| formula | symmetry | case | functional | remark | result |
|---|---|---|---|---|---|
| cubic NiSi2 | No. 225 | freestanding 1.24-nm-thick (111)-oriented thin film, 12 atomic layers thick, terminated on each side by Si 0.78 Å above the next Ni plane before relaxation, ordered top-side O adsorption at 8×10¹⁴ atoms/cm², [10-1] transport at 300 K | RPBE on rescaled r²SCAN geometries | not checked against measurements | ballistic conductance per unit width 7.27 G₀/nm; G_ballistic/A 0.446 ×10¹⁵ S/m²; bulk-normalized ballistic conductance per area 0.749; conductivity relative to bulk at the same constant relaxation time 0.524; ballistic conductance ratio G/G_clean (same crystallographic direction) 0.826 |
| cubic RhSi | No. 198 | freestanding 0.54-nm-thick (111)-oriented thin film, 8-atomic-layer slab, asymmetrically terminated, top ending in Rh and truncated 0.81 Å above the next Si layer, 300 K, J ∥ [10-1] | PBEsol + non-self-consistent spin-orbit coupling on rescaled r²SCAN geometries | not checked against measurements | ballistic electrical conductance per unit width with a rigid -0.2 eV shift of the Fermi level 1.86 G₀/nm; ballistic electrical conductance per unit width with a rigid -0.1 eV shift of the Fermi level 2.39 G₀/nm; ballistic electrical conductance per unit width with a rigid +0.1 eV shift of the Fermi level 2.24 G₀/nm; ballistic electrical conductance per unit width with a rigid +0.2 eV shift of the Fermi level 1.85 G₀/nm |
| cubic RuSi | No. 221 | freestanding 0.82-nm-thick (110)-oriented thin film, 4-layer slab at 300 K, current in the [1-10] direction | RPBE on rescaled r²SCAN geometries | not checked against measurements | ballistic electrical conductance per unit width with a rigid -0.2 eV shift of the Fermi level 6.75 G₀/nm; ballistic electrical conductance per unit width with a rigid -0.1 eV shift of the Fermi level 6.80 G₀/nm; ballistic electrical conductance per unit width with a rigid +0.1 eV shift of the Fermi level 6.20 G₀/nm; ballistic electrical conductance per unit width with a rigid +0.2 eV shift of the Fermi level 5.81 G₀/nm |
| orthorhombic TiSi | No. 62 | freestanding 1.09-nm-thick (010)-oriented thin film, 6-layer slab at 300 K, current in the [100] direction | PBEsol on rescaled r²SCAN geometries | not checked against measurements | ballistic electrical conductance per unit width with a rigid -0.2 eV shift of the Fermi level 4.12 G₀/nm; ballistic electrical conductance per unit width with a rigid -0.1 eV shift of the Fermi level 3.38 G₀/nm; ballistic electrical conductance per unit width with a rigid +0.1 eV shift of the Fermi level 3.71 G₀/nm; ballistic electrical conductance per unit width with a rigid +0.2 eV shift of the Fermi level 4.39 G₀/nm |
| cubic W | No. 229 | freestanding 2.24-nm-thick (110)-oriented thin film, 10-layer slab at 300 K, current in the [001] direction | PBEsol on rescaled r²SCAN geometries | not checked against measurements | ballistic conductance per unit width 31.6 G₀/nm; G_ballistic/A 1.10 ×10¹⁵ S/m²; bulk-normalized ballistic conductance per area 1.11; conductivity relative to bulk at the same constant relaxation time 0.953 |
| tetragonal CuAl2 | No. 140 | freestanding 3-nm-thick (101)-oriented thin film, 48-atomic-layer slab, both surfaces Al-terminated, unrelaxed spacing of 0.34 Å to the subsurface Cu layer, T = 300 K, transport along [1-1-1] | PBEsol on rescaled r²SCAN geometries | not checked against measurements | ballistic conductance per unit width 22.3 G₀/nm; G_ballistic/A 0.576 ×10¹⁵ S/m²; bulk-normalized ballistic conductance per area 0.586; conductivity relative to bulk at the same constant relaxation time 0.385 |
| cubic Ag | No. 225 | freestanding 0.41-nm-thick (100)-oriented thin film, 2-layer slab at 300 K, current in the [011] direction | PBEsol + non-self-consistent spin-orbit coupling on rescaled r²SCAN geometries | not checked against measurements | ballistic electrical conductance per unit width with a rigid -0.2 eV shift of the Fermi level 5.19 G₀/nm; ballistic electrical conductance per unit width with a rigid -0.1 eV shift of the Fermi level 5.31 G₀/nm; ballistic electrical conductance per unit width with a rigid +0.1 eV shift of the Fermi level 5.52 G₀/nm; ballistic electrical conductance per unit width with a rigid +0.2 eV shift of the Fermi level 5.63 G₀/nm |
| IrAl | Pm-3m | free-standing 3.14 nm thick (100) film, 21 atomic layers, both faces Al-terminated, 300 K, current along [010] | RPBE on rescaled r²SCAN geometries | not checked against measurements | ballistic electrical conductance per unit width with a rigid -0.2 eV shift of the Fermi level 12.7 G₀/nm; ballistic electrical conductance per unit width with a rigid -0.1 eV shift of the Fermi level 13.9 G₀/nm; ballistic electrical conductance per unit width with a rigid +0.1 eV shift of the Fermi level 18.7 G₀/nm; ballistic electrical conductance per unit width with a rigid +0.2 eV shift of the Fermi level 23.2 G₀/nm |
| orthorhombic PtSi | No. 62 | freestanding 1.08-nm-thick (010)-oriented thin film, 6-layer slab at 300 K, current in the [001] direction | r²SCAN | not checked against measurements | ballistic conductance per unit width 4.83 G₀/nm; G_ballistic/A 0.345 ×10¹⁵ S/m²; bulk-normalized ballistic conductance per area 0.884; conductivity relative to bulk at the same constant relaxation time 0.519 |
| cubic Al3Sc | No. 221 | freestanding 0.61-nm-thick (100)-oriented thin film, 3 atomic layers thick, Al-terminated top and bottom, top side covered with 6 ordered N adatoms per nm², current in the [011] direction at 300 K | RPBE on rescaled r²SCAN geometries | not checked against measurements | ballistic conductance per unit width 2.75 G₀/nm; G_ballistic/A 0.344 ×10¹⁵ S/m²; bulk-normalized ballistic conductance per area 0.612; conductivity relative to bulk at the same constant relaxation time 0.360; ballistic conductance ratio G/G_clean (same crystallographic direction) 0.480 |
| cubic RhAl | No. 221 | freestanding 3.01-nm-thick (111)-oriented thin film, 35 atomic layers thick, Al-terminated top and bottom, current in the [10-1] direction at 300 K | PBEsol on rescaled r²SCAN geometries | not checked against measurements | ballistic electrical conductance per unit width with a rigid -0.2 eV shift of the Fermi level 15.3 G₀/nm; ballistic electrical conductance per unit width with a rigid -0.1 eV shift of the Fermi level 16.0 G₀/nm; ballistic electrical conductance per unit width with a rigid +0.1 eV shift of the Fermi level 14.8 G₀/nm; ballistic electrical conductance per unit width with a rigid +0.2 eV shift of the Fermi level 16.0 G₀/nm |
| hexagonal Ru | No. 194 | freestanding 1.71-nm-thick (0001)-oriented thin film, 8-layer slab at 300 K, current in the [11-20] direction | r²SCAN | not checked against measurements | ballistic electrical conductance per unit width with a rigid -0.2 eV shift of the Fermi level 34.3 G₀/nm; ballistic electrical conductance per unit width with a rigid -0.1 eV shift of the Fermi level 33.4 G₀/nm; ballistic electrical conductance per unit width with a rigid +0.1 eV shift of the Fermi level 33.7 G₀/nm; ballistic electrical conductance per unit width with a rigid +0.2 eV shift of the Fermi level 35.1 G₀/nm |
| hexagonal Co | No. 194 | freestanding 1.39-nm-thick (0001)-oriented thin film, 7-layer slab at 300 K, current in the [1-100] direction | GGA-PBEsol | not checked against measurements | ballistic conductance per unit width 20.7 G₀/nm; G_ballistic/A 1.16 ×10¹⁵ S/m²; bulk-normalized ballistic conductance per area 1.06; conductivity relative to bulk at the same constant relaxation time 1.09; majority-spin fraction of the ballistic conductance 42 % |
| hexagonal MoP | No. 187 | freestanding 1.12-nm-thick (10-10)-oriented thin film, 8-atomic-layer slab, asymmetrically terminated, topmost layer P, 300 K, J ∥ [1-210] | RPBE on rescaled r²SCAN geometries | not checked against measurements | ballistic electrical conductance per unit width with a rigid -0.2 eV shift of the Fermi level 7.71 G₀/nm; ballistic electrical conductance per unit width with a rigid -0.1 eV shift of the Fermi level 7.71 G₀/nm; ballistic electrical conductance per unit width with a rigid +0.1 eV shift of the Fermi level 7.30 G₀/nm; ballistic electrical conductance per unit width with a rigid +0.2 eV shift of the Fermi level 6.90 G₀/nm |
| Rh | Fm-3m | free-standing 0.76 nm thick (100) film, 4 atomic layers, with 6.9 H atoms/nm² adsorbed in an ordered layer on the top face, 300 K, current along [011] | r²SCAN | not checked against measurements; magnetic here, unlike the bulk, perhaps spuriously; functionals differ widely on its moments | ballistic electrical conductance per unit width with a rigid -0.2 eV shift of the Fermi level 15.2 G₀/nm; ballistic electrical conductance per unit width with a rigid -0.1 eV shift of the Fermi level 14.3 G₀/nm; ballistic electrical conductance per unit width with a rigid +0.1 eV shift of the Fermi level 13.9 G₀/nm; ballistic electrical conductance per unit width with a rigid +0.2 eV shift of the Fermi level 14.2 G₀/nm |
| tetragonal WSi2 | No. 139 | freestanding 1.82-nm-thick (110)-oriented thin film, 8-layer slab at 300 K, current in the [1-1-1] direction | PBEsol on rescaled r²SCAN geometries | not checked against measurements | ballistic conductance per unit width 9.08 G₀/nm; G_ballistic/A 0.387 ×10¹⁵ S/m²; bulk-normalized ballistic conductance per area 2.31; conductivity relative to bulk at the same constant relaxation time 1.08 |